DFT results

r²SCAN+rVV10 gives a free-standing HfO2 slab (parent phase: cubic Fm-3m, orientation: (111), cation layers: 5) (at +1.5% biaxial strain, bare, held to its symmetry) (remark: not checked against measurements; keeps its phase only while its symmetry is held) a surface stress component parallel to the 7.23 Å lattice vector (positive = tensile) of 6.03 N/m, a surface stress perpendicular to the 7.23 Å cell edge (tensile positive) of 6.02 N/m and a shear surface stress abs(f12) (axis 1 along the 7.23 Å lattice vector) of 0.01 N/m.